{"compound": "Fe1 In1 Ru1 Ta1", "space_group": "F-43m, no. 216", "method": "r2SCAN", "maximum local magnetic moment [μ_B]": 2.35, "saturation magnetisation μ_0M_s [T]": 0.00, "absolute value of the spin polarization at EF [%]": 0.00, "energy of the lowest non-ferromagnetic order relative to the ferromagnetic state [meV per magnetic atom]": -51}
{"compound": "B1 Ce1", "space_group": "Cmcm, no. 63", "method": "r2SCAN+rVV10", "V/N [Å^3/atom]": 19.7}
{"compound": "Ba4 Bi3 O12 Sn1", "space_group": "Im-3m, no. 229", "method": "r2SCAN", "spectral width of the transparent region above the lowest plasmon frequency [eV]": 0.00, "energy width of the hyperbolic regime [eV]": 0.00, "CIELAB chroma C*ab": 16, "CIE L*": 34, "red–green coordinate a*": -7, "yellowness (b*)": -15}
{"compound": "Pd1 Sb1 Te1", "space_group": "P213, no. 198", "method": "r2SCAN+rVV10", "bulk modulus K [GPa]": 91}
{"compound": "C1 Hf2 N3 Zr2", "space_group": "R-3m, no. 166", "method": "r2SCAN", "modulus of rigidity (G) [GPa]": 172, "elastic modulus (E) [GPa]": 422}
{"compound": "CsDySb2TeSe4", "space_group": "Pnma", "method": "r2SCAN+rVV10", "V/N [Å^3/atom]": 31.9}
{"compound": "Mn3ScO6", "space_group": "P1", "method": "r2SCAN", "modulus of rigidity (G) [GPa]": 82, "elastic modulus (E) [GPa]": 214}
{"compound": "Hf1 Mg1 O6 W1", "space_group": "R3, no. 146", "method": "r2SCAN", "modulus of rigidity (G) [GPa]": 78, "elastic modulus (E) [GPa]": 196}
{"compound": "In2 K1 Na1 O5 Zn1", "space_group": "P3m1, no. 156", "method": "r2SCAN", "modulus of rigidity (G) [GPa]": 56, "elastic modulus (E) [GPa]": 144}
{"compound": "La3 Os1", "space_group": "Pnma, no. 62", "method": "r2SCAN", "formation energy [eV atom⁻¹]": -0.17}
{"compound": "α-arsenic(III) telluride", "system": "temperature: 300", "observed": "thermal conductivity = 2.5 W/(m K) (298 K)", "method": "r2SCAN+rVV10", "r2SCAN-BTE phonon thermal conductivity at 300 K, maximised over all directions [W/m·K]": 2.24, "mean κ_lat at 300 K with no phonon–isotope scattering (r2SCAN phonon BTE) [W/m·K]": 1.27, "four-phonon scattering rate of heat-carrying phonons normalized to their total rate at 300 K (Boltzmann equation, r2SCAN functional) [%]": 9.7, "MFP below which phonons contribute 50% of κ_lat at 300 K (r²SCAN, BTE) [nm]": 10.5, "a-axis lattice thermal conductivity at 300 K (r2SCAN, phonon BTE) [W/m·K]": 0.60, "lattice thermal cond. κ_latt ∥ b (T = 300 K, r2SCAN, Boltzmann eq.) [W/m·K]": 2.24}
{"compound": "K1 S4 Sc1 Sn1", "space_group": "C2/m, no. 12", "method": "HSEsol", "calculated band gap [eV]": 2.20}